Calculated properties

formula	symmetry	case	functional	density of states within about 0.4 eV of the Fermi level [states/eV per atom]
Ir2Co2PtAl5	C2/m	neutral Al vacancy (next to 6 Al, 3 Co, 3 Ir and 2 Pt), 30-atom cell	HSE06 hybrid DFT	0.277